Relaxed structures from a DFT study of H2 adsorbed on Ir(211) precovered with 2.2 (Cp) per nm²

They can include metastable forms and reference structures, such as a clean host or a free molecule. Learned potentials proposed many of the starting structures, and made any amorphous part.

A slab (C20H22Ir120), relaxed in rev-vdW-DF2 with the first 60 atoms held:
162
Lattice="13.643 0 0 -2.7286 13.3674 0 0 0 25" pbc="T T F"
Ir 6.822 0 6
Ir -0.273 1.337 6
Ir 6.276 2.674 6
Ir -0.819 4.01 6
Ir 5.73 5.347 6
Ir -1.364 6.684 6
Ir 5.184 8.02 6
Ir -1.91 9.357 6
Ir 4.639 10.694 6
Ir -2.456 12.031 6
Ir 2.183 0.446 6.788
Ir 8.732 1.782 6.788
Ir 1.637 3.119 6.788
Ir 8.186 4.456 6.788
Ir 1.091 5.792 6.788
Ir 7.64 7.129 6.788
Ir 0.546 8.466 6.788
Ir 7.094 9.803 6.788
Ir 0 11.139 6.788
Ir 6.549 12.476 6.788
Ir 11.187 0.891 7.575
Ir 4.093 2.228 7.575
Ir 10.642 3.565 7.575
Ir 3.547 4.901 7.575
Ir 10.096 6.238 7.575
Ir 3.002 7.575 7.575
Ir 9.55 8.912 7.575
Ir 2.456 10.248 7.575
Ir 9.004 11.585 7.575
Ir 1.91 12.922 7.575
Ir 0 0 8.363
Ir 6.549 1.337 8.363
Ir -0.546 2.674 8.363
Ir 6.003 4.01 8.363
Ir -1.091 5.347 8.363
Ir 5.457 6.684 8.363
Ir -1.637 8.02 8.363
Ir 4.912 9.357 8.363
Ir -2.183 10.694 8.363
Ir 4.366 12.031 8.363
Ir 9.004 0.446 9.151
Ir 1.91 1.782 9.151
Ir 8.459 3.119 9.151
Ir 1.364 4.456 9.151
Ir 7.913 5.792 9.151
Ir 0.819 7.129 9.151
Ir 7.367 8.466 9.151
Ir 0.273 9.803 9.151
Ir 6.822 11.139 9.151
Ir -0.273 12.476 9.151
Ir 4.366 0.891 9.938
Ir 10.914 2.228 9.938
Ir 3.82 3.565 9.938
Ir 10.369 4.901 9.938
Ir 3.274 6.238 9.938
Ir 9.823 7.575 9.938
Ir 2.729 8.912 9.938
Ir 9.277 10.248 9.938
Ir 2.183 11.585 9.938
Ir 8.732 12.922 9.938
Ir 13.34 1.337 10.717
Ir 6.249 2.677 10.718
Ir 12.8 4.011 10.725
Ir 5.709 5.347 10.721
Ir 12.256 6.681 10.728
Ir 5.159 8.012 10.732
Ir 11.709 9.342 10.72
Ir 4.613 10.689 10.72
Ir 11.16 12.024 10.714
Ir 4.063 13.355 10.715
Ir 2.154 0.444 11.454
Ir 8.702 1.782 11.46
Ir 1.611 3.124 11.458
Ir 8.162 4.465 11.476
Ir 1.072 5.797 11.477
Ir 7.625 7.118 11.479
Ir 0.528 8.449 11.476
Ir 7.076 9.788 11.456
Ir -0.025 11.128 11.454
Ir 6.52 12.466 11.451
Ir 11.189 0.862 12.286
Ir 4.097 2.234 12.274
Ir 10.651 3.581 12.277
Ir 3.555 4.906 12.322
Ir 10.096 6.245 12.286
Ir 3.004 7.566 12.288
Ir 9.557 8.915 12.323
Ir 2.465 10.232 12.278
Ir 9.006 11.579 12.273
Ir 1.901 12.951 12.286
Ir 6.547 1.331 13.085
Ir 6.005 4.017 13.106
Ir -1.089 5.351 13.125
Ir 5.461 6.688 13.132
Ir -1.633 8.018 13.131
Ir 4.915 9.361 13.133
Ir 11.458 10.692 13.097
Ir -2.725 13.365 13.094
Ir 13.095 2.671 13.15
Ir 4.359 12.033 13.15
Ir 8.981 0.44 13.773
Ir 1.863 1.761 13.753
Ir 8.435 3.083 13.756
Ir 1.334 4.42 13.766
Ir 7.329 8.488 13.767
Ir 0.228 9.831 13.758
Ir 6.762 11.143 13.754
Ir -0.291 12.47 13.771
Ir 7.854 5.772 13.911
Ir 0.754 7.126 13.907
Ir 10.813 2.21 14.487
Ir 2.083 11.561 14.488
Ir 4.328 0.838 14.638
Ir 3.777 3.518 14.563
Ir 10.297 4.84 14.561
Ir 3.185 6.207 14.563
Ir 9.734 7.569 14.56
Ir 2.637 8.938 14.559
Ir 9.214 10.277 14.562
Ir 8.681 12.96 14.634
C 8.061 5.799 16.091
C 0.939 7.186 16.085
H 6.694 1.797 16.17
H -2.377 12.943 16.154
C 5.613 1.883 16.271
C 10.293 12.468 16.272
C 4.894 3.177 16.357
C 9.166 4.825 16.388
C 2.019 6.188 16.373
C 8.672 7.137 16.376
C 1.579 8.511 16.383
C 10.104 11.003 16.364
H 7.064 5.596 16.502
H -0.065 6.992 16.484
C 3.498 2.856 16.595
C 8.686 10.79 16.593
C 8.063 12.142 16.644
C 4.749 0.827 16.727
C 3.419 1.371 16.651
H -0.017 3.053 16.696
H 8.96 3.817 16.749
H 5.398 4.086 16.692
H 1.774 5.183 16.713
C 10.387 5.543 16.656
C 3.256 6.873 16.658
C 10.079 6.986 16.654
H 8.058 7.969 16.722
C 2.981 8.321 16.658
H 0.996 9.362 16.737
H 10.912 10.346 16.693
C 9.102 13.138 16.717
H 2.52 0.831 16.943
H 7.028 12.313 16.935
H 11.759 0.785 17.105
H 2.322 13.226 17.124
H 2.805 3.473 17.169
H 11.258 5.127 17.164
H 4.107 6.44 17.188
H 10.697 7.717 17.178
H 3.624 9.042 17.165
H 8.261 9.959 17.159
H 0.059 3.042 17.449

A slab (C20H22Ir120), relaxed in rev-vdW-DF2 with the first 60 atoms held:
162
Lattice="13.643 0 0 -2.7286 13.3674 0 0 0 25" pbc="T T F"
Ir 6.822 0 6
Ir -0.273 1.337 6
Ir 6.276 2.674 6
Ir -0.819 4.01 6
Ir 5.73 5.347 6
Ir -1.364 6.684 6
Ir 5.184 8.02 6
Ir -1.91 9.357 6
Ir 4.639 10.694 6
Ir -2.456 12.031 6
Ir 2.183 0.446 6.788
Ir 8.732 1.782 6.788
Ir 1.637 3.119 6.788
Ir 8.186 4.456 6.788
Ir 1.091 5.792 6.788
Ir 7.64 7.129 6.788
Ir 0.546 8.466 6.788
Ir 7.094 9.803 6.788
Ir 0 11.139 6.788
Ir 6.549 12.476 6.788
Ir 11.187 0.891 7.575
Ir 4.093 2.228 7.575
Ir 10.642 3.565 7.575
Ir 3.547 4.901 7.575
Ir 10.096 6.238 7.575
Ir 3.002 7.575 7.575
Ir 9.55 8.912 7.575
Ir 2.456 10.248 7.575
Ir 9.004 11.585 7.575
Ir 1.91 12.922 7.575
Ir 0 0 8.363
Ir 6.549 1.337 8.363
Ir -0.546 2.674 8.363
Ir 6.003 4.01 8.363
Ir -1.091 5.347 8.363
Ir 5.457 6.684 8.363
Ir -1.637 8.02 8.363
Ir 4.912 9.357 8.363
Ir -2.183 10.694 8.363
Ir 4.366 12.031 8.363
Ir 9.004 0.446 9.151
Ir 1.91 1.782 9.151
Ir 8.459 3.119 9.151
Ir 1.364 4.456 9.151
Ir 7.913 5.792 9.151
Ir 0.819 7.129 9.151
Ir 7.367 8.466 9.151
Ir 0.273 9.803 9.151
Ir 6.822 11.139 9.151
Ir -0.273 12.476 9.151
Ir 4.366 0.891 9.938
Ir 10.914 2.228 9.938
Ir 3.82 3.565 9.938
Ir 10.369 4.901 9.938
Ir 3.274 6.238 9.938
Ir 9.823 7.575 9.938
Ir 2.729 8.912 9.938
Ir 9.277 10.248 9.938
Ir 2.183 11.585 9.938
Ir 8.732 12.922 9.938
Ir 13.34 1.337 10.717
Ir 6.248 2.677 10.718
Ir 12.8 4.011 10.725
Ir 5.708 5.347 10.721
Ir 12.256 6.681 10.728
Ir 5.159 8.012 10.732
Ir 11.709 9.342 10.72
Ir 4.613 10.689 10.719
Ir 11.16 12.024 10.714
Ir 4.063 13.355 10.715
Ir 2.154 0.444 11.454
Ir 8.702 1.782 11.46
Ir 1.611 3.124 11.458
Ir 8.161 4.465 11.477
Ir 1.072 5.797 11.477
Ir 7.625 7.118 11.479
Ir 0.528 8.449 11.476
Ir 7.076 9.788 11.456
Ir -0.025 11.128 11.454
Ir 6.52 12.466 11.451
Ir 11.189 0.862 12.286
Ir 4.097 2.234 12.275
Ir 10.651 3.581 12.277
Ir 3.555 4.906 12.322
Ir 10.095 6.245 12.286
Ir 3.004 7.566 12.287
Ir 9.557 8.915 12.323
Ir 2.465 10.232 12.278
Ir 9.006 11.579 12.273
Ir 1.901 12.951 12.285
Ir 6.547 1.331 13.085
Ir 6.004 4.017 13.105
Ir -1.089 5.351 13.125
Ir 5.461 6.687 13.132
Ir -1.633 8.018 13.132
Ir 4.915 9.361 13.133
Ir 11.458 10.692 13.097
Ir -2.726 13.365 13.095
Ir 13.095 2.671 13.15
Ir 4.358 12.033 13.15
Ir 8.98 0.44 13.773
Ir 1.862 1.76 13.753
Ir 8.435 3.082 13.756
Ir 1.334 4.42 13.766
Ir 7.329 8.488 13.767
Ir 0.228 9.83 13.758
Ir 6.762 11.143 13.754
Ir -0.291 12.47 13.771
Ir 7.854 5.772 13.911
Ir 0.754 7.126 13.907
Ir 10.812 2.21 14.487
Ir 2.083 11.561 14.488
Ir 4.327 0.836 14.638
Ir 3.774 3.516 14.563
Ir 10.296 4.84 14.561
Ir 3.185 6.206 14.563
Ir 9.734 7.569 14.56
Ir 2.637 8.938 14.559
Ir 9.215 10.277 14.561
Ir 8.679 12.96 14.634
C 8.06 5.797 16.09
C 0.94 7.185 16.086
H 6.696 1.829 16.168
H -2.39 12.954 16.161
C 5.614 1.903 16.275
C 10.283 12.474 16.274
C 4.88 3.186 16.363
C 9.165 4.824 16.388
C 2.021 6.188 16.374
C 8.67 7.136 16.376
C 1.58 8.51 16.383
C 10.102 11.008 16.364
H 7.063 5.593 16.502
H -0.064 6.991 16.485
C 3.427 1.359 16.647
C 3.487 2.846 16.594
C 8.684 10.787 16.592
C 8.054 12.136 16.643
C 4.765 0.833 16.724
H -0.184 3.087 16.721
H 8.96 3.816 16.749
H 5.372 4.099 16.703
H 1.776 5.182 16.715
C 10.386 5.544 16.656
C 3.257 6.873 16.658
C 10.077 6.986 16.654
H 8.055 7.967 16.721
C 2.982 8.321 16.658
H 0.997 9.361 16.737
H 10.912 10.354 16.692
C 9.088 13.136 16.719
H 2.535 0.809 16.945
H 7.017 12.301 16.929
H 11.738 0.782 17.111
H 2.352 13.235 17.117
H 2.782 3.454 17.163
H 11.257 5.128 17.165
H 4.108 6.44 17.187
H 10.695 7.717 17.179
H 3.624 9.042 17.165
H 8.264 9.954 17.158
H -0.091 3.092 17.472

A slab (C20H22Ir120), relaxed in rev-vdW-DF2 with the first 60 atoms held:
162
Lattice="13.643 0 0 -2.7286 13.3674 0 0 0 25" pbc="T T F"
Ir 6.822 0 6
Ir -0.273 1.337 6
Ir 6.276 2.674 6
Ir -0.819 4.01 6
Ir 5.73 5.347 6
Ir -1.364 6.684 6
Ir 5.184 8.02 6
Ir -1.91 9.357 6
Ir 4.639 10.694 6
Ir -2.456 12.031 6
Ir 2.183 0.446 6.788
Ir 8.732 1.782 6.788
Ir 1.637 3.119 6.788
Ir 8.186 4.456 6.788
Ir 1.091 5.792 6.788
Ir 7.64 7.129 6.788
Ir 0.546 8.466 6.788
Ir 7.094 9.803 6.788
Ir 0 11.139 6.788
Ir 6.549 12.476 6.788
Ir 11.187 0.891 7.575
Ir 4.093 2.228 7.575
Ir 10.642 3.565 7.575
Ir 3.547 4.901 7.575
Ir 10.096 6.238 7.575
Ir 3.002 7.575 7.575
Ir 9.55 8.912 7.575
Ir 2.456 10.248 7.575
Ir 9.004 11.585 7.575
Ir 1.91 12.922 7.575
Ir 0 0 8.363
Ir 6.549 1.337 8.363
Ir -0.546 2.674 8.363
Ir 6.003 4.01 8.363
Ir -1.091 5.347 8.363
Ir 5.457 6.684 8.363
Ir -1.637 8.02 8.363
Ir 4.912 9.357 8.363
Ir -2.183 10.694 8.363
Ir 4.366 12.031 8.363
Ir 9.004 0.446 9.151
Ir 1.91 1.782 9.151
Ir 8.459 3.119 9.151
Ir 1.364 4.456 9.151
Ir 7.913 5.792 9.151
Ir 0.819 7.129 9.151
Ir 7.367 8.466 9.151
Ir 0.273 9.803 9.151
Ir 6.822 11.139 9.151
Ir -0.273 12.476 9.151
Ir 4.366 0.891 9.938
Ir 10.914 2.228 9.938
Ir 3.82 3.565 9.938
Ir 10.369 4.901 9.938
Ir 3.274 6.238 9.938
Ir 9.823 7.575 9.938
Ir 2.729 8.912 9.938
Ir 9.277 10.248 9.938
Ir 2.183 11.585 9.938
Ir 8.732 12.922 9.938
Ir 13.342 1.335 10.716
Ir 6.25 2.674 10.72
Ir 12.796 4.01 10.729
Ir 5.705 5.338 10.723
Ir 12.258 6.678 10.72
Ir 5.156 8.017 10.723
Ir 11.707 9.343 10.721
Ir 4.613 10.683 10.717
Ir 11.16 12.029 10.715
Ir 4.068 13.365 10.723
Ir 2.16 0.44 11.449
Ir 7.074 9.8 11.45
Ir 8.704 1.787 11.486
Ir 1.615 3.119 11.453
Ir 8.159 4.439 11.479
Ir 1.066 5.797 11.475
Ir 7.618 7.12 11.452
Ir 0.52 8.451 11.48
Ir -0.022 11.128 11.462
Ir 6.525 12.478 11.458
Ir 11.191 0.895 12.314
Ir 4.098 2.197 12.294
Ir 10.644 3.555 12.283
Ir 3.552 4.921 12.282
Ir 10.107 6.227 12.279
Ir 2.996 7.581 12.282
Ir 9.544 8.942 12.295
Ir 2.461 10.248 12.316
Ir 9.003 11.589 12.273
Ir 1.918 12.917 12.274
Ir 0.002 0.013 13.109
Ir 6.549 1.341 13.094
Ir 13.094 2.673 13.127
Ir 5.995 4.011 13.143
Ir -1.09 5.343 13.127
Ir 5.452 6.689 13.123
Ir 12 8.014 13.139
Ir 4.916 9.347 13.142
Ir -2.177 10.697 13.094
Ir 4.374 12.018 13.109
Ir 8.983 0.409 13.764
Ir 1.884 1.775 13.773
Ir 1.335 4.415 13.757
Ir 7.866 5.818 13.759
Ir 7.344 8.461 13.773
Ir 0.233 9.824 13.764
Ir 6.771 11.117 13.754
Ir -0.323 12.482 13.751
Ir 8.399 3.116 13.911
Ir 0.755 7.107 13.9
Ir 3.715 3.547 14.492
Ir 9.719 7.549 14.492
Ir 4.309 0.927 14.645
Ir 10.83 2.197 14.558
Ir 10.279 4.931 14.556
Ir 3.197 6.179 14.56
Ir 2.63 8.903 14.556
Ir 9.248 10.197 14.637
Ir 2.121 11.609 14.559
Ir 8.688 12.873 14.56
C 8.6 3.183 16.094
C 0.941 7.122 16.08
H 6.895 0.895 16.164
H -2.033 11.186 16.168
C 5.923 0.421 16.278
C 10.529 11.259 16.274
C 9.688 2.19 16.377
C 9.237 4.511 16.386
C 2.053 6.16 16.383
C 1.539 8.467 16.363
C 3.01 12.323 16.364
C 9.798 12.545 16.36
H 7.604 3 16.514
H -0.059 6.904 16.474
C 10.924 2.882 16.649
C 8.341 10.718 16.645
C 1.593 12.104 16.594
C 8.404 12.206 16.592
C 3.695 0.087 16.65
H 13.022 0.094 16.685
C 4.73 1.086 16.727
H 9.455 1.186 16.732
C 10.642 4.328 16.653
H 1.854 5.149 16.74
H 8.649 5.358 16.743
C 3.265 6.891 16.658
C 2.945 8.329 16.654
H 0.916 9.296 16.696
C 9.678 10.191 16.725
H 3.82 11.667 16.689
H 5.615 4.546 16.788
H 2.66 0.256 16.947
H 7.446 10.166 16.927
H 4.653 2.095 17.128
H 9.991 9.225 17.119
H 11.784 2.453 17.166
H 11.282 5.05 17.16
H 4.139 6.486 17.167
H 3.554 9.065 17.181
H 1.176 11.27 17.161
H 7.701 12.814 17.163
H 5.826 4.552 17.515

A slab (C20H22Ir120), relaxed in rev-vdW-DF2 with the first 60 atoms held:
162
Lattice="13.643 0 0 -2.7286 13.3674 0 0 0 25" pbc="T T F"
Ir 6.822 0 6
Ir -0.273 1.337 6
Ir 6.276 2.674 6
Ir -0.819 4.01 6
Ir 5.73 5.347 6
Ir -1.364 6.684 6
Ir 5.184 8.02 6
Ir -1.91 9.357 6
Ir 4.639 10.694 6
Ir -2.456 12.031 6
Ir 2.183 0.446 6.788
Ir 8.732 1.782 6.788
Ir 1.637 3.119 6.788
Ir 8.186 4.456 6.788
Ir 1.091 5.792 6.788
Ir 7.64 7.129 6.788
Ir 0.546 8.466 6.788
Ir 7.094 9.803 6.788
Ir 0 11.139 6.788
Ir 6.549 12.476 6.788
Ir 11.187 0.891 7.575
Ir 4.093 2.228 7.575
Ir 10.642 3.565 7.575
Ir 3.547 4.901 7.575
Ir 10.096 6.238 7.575
Ir 3.002 7.575 7.575
Ir 9.55 8.912 7.575
Ir 2.456 10.248 7.575
Ir 9.004 11.585 7.575
Ir 1.91 12.922 7.575
Ir 0 0 8.363
Ir 6.549 1.337 8.363
Ir -0.546 2.674 8.363
Ir 6.003 4.01 8.363
Ir -1.091 5.347 8.363
Ir 5.457 6.684 8.363
Ir -1.637 8.02 8.363
Ir 4.912 9.357 8.363
Ir -2.183 10.694 8.363
Ir 4.366 12.031 8.363
Ir 9.004 0.446 9.151
Ir 1.91 1.782 9.151
Ir 8.459 3.119 9.151
Ir 1.364 4.456 9.151
Ir 7.913 5.792 9.151
Ir 0.819 7.129 9.151
Ir 7.367 8.466 9.151
Ir 0.273 9.803 9.151
Ir 6.822 11.139 9.151
Ir -0.273 12.476 9.151
Ir 4.366 0.891 9.938
Ir 10.914 2.228 9.938
Ir 3.82 3.565 9.938
Ir 10.369 4.901 9.938
Ir 3.274 6.238 9.938
Ir 9.823 7.575 9.938
Ir 2.729 8.912 9.938
Ir 9.277 10.248 9.938
Ir 2.183 11.585 9.938
Ir 8.732 12.922 9.938
Ir 13.342 1.335 10.716
Ir 6.25 2.674 10.72
Ir 12.796 4.01 10.729
Ir 5.705 5.338 10.723
Ir 12.258 6.678 10.72
Ir 5.156 8.017 10.723
Ir 11.707 9.343 10.721
Ir 4.613 10.683 10.717
Ir 11.16 12.029 10.715
Ir 4.068 13.365 10.722
Ir 2.16 0.44 11.449
Ir 7.074 9.8 11.449
Ir 8.704 1.787 11.486
Ir 1.615 3.119 11.453
Ir 8.159 4.439 11.479
Ir 1.066 5.797 11.475
Ir 7.618 7.12 11.452
Ir 0.52 8.451 11.48
Ir -0.022 11.128 11.462
Ir 6.526 12.478 11.458
Ir 11.191 0.895 12.314
Ir 4.098 2.197 12.294
Ir 10.643 3.555 12.283
Ir 3.553 4.921 12.282
Ir 10.107 6.227 12.279
Ir 2.996 7.581 12.282
Ir 9.544 8.942 12.295
Ir 2.461 10.248 12.315
Ir 9.003 11.589 12.273
Ir 1.918 12.917 12.274
Ir 0.001 0.013 13.109
Ir 6.549 1.341 13.094
Ir 13.094 2.673 13.127
Ir 5.995 4.011 13.143
Ir -1.09 5.343 13.127
Ir 5.452 6.689 13.123
Ir 12 8.014 13.139
Ir 4.916 9.347 13.142
Ir -2.177 10.697 13.094
Ir 4.374 12.018 13.109
Ir 8.983 0.409 13.764
Ir 1.884 1.775 13.773
Ir 1.335 4.415 13.757
Ir 7.866 5.818 13.759
Ir 7.344 8.461 13.773
Ir 0.233 9.824 13.764
Ir 6.771 11.117 13.754
Ir -0.323 12.482 13.751
Ir 8.399 3.116 13.911
Ir 0.755 7.107 13.9
Ir 3.715 3.547 14.492
Ir 9.719 7.549 14.492
Ir 4.309 0.927 14.645
Ir 10.83 2.197 14.558
Ir 10.279 4.93 14.556
Ir 3.197 6.18 14.559
Ir 2.63 8.903 14.556
Ir 9.249 10.197 14.637
Ir 2.121 11.609 14.559
Ir 8.687 12.873 14.56
C 8.6 3.183 16.093
C 0.942 7.122 16.08
H 6.895 0.894 16.165
H -2.032 11.192 16.167
C 5.923 0.42 16.278
C 10.53 11.263 16.274
C 9.687 2.19 16.377
C 9.236 4.511 16.386
C 2.054 6.16 16.383
C 1.539 8.467 16.364
C 3.01 12.322 16.364
C 9.796 12.547 16.36
H 7.603 3 16.513
H -0.059 6.904 16.474
C 10.924 2.882 16.649
C 8.343 10.717 16.645
C 1.592 12.103 16.593
C 8.403 12.204 16.592
C 3.695 0.087 16.65
H 13.019 0.097 16.686
C 4.73 1.085 16.727
H 9.455 1.186 16.732
C 10.64 4.329 16.653
H 1.854 5.149 16.74
H 8.648 5.358 16.743
C 3.265 6.891 16.658
C 2.945 8.33 16.654
H 0.916 9.296 16.696
C 9.682 10.192 16.724
H 3.82 11.666 16.689
H 5.571 4.511 16.758
H 2.661 0.255 16.947
H 7.45 10.163 16.928
H 4.654 2.094 17.129
H 9.997 9.227 17.117
H 11.784 2.454 17.166
H 11.281 5.051 17.16
H 4.14 6.487 17.167
H 3.554 9.065 17.181
H 1.176 11.27 17.161
H 7.699 12.811 17.163
H 5.789 4.52 17.484
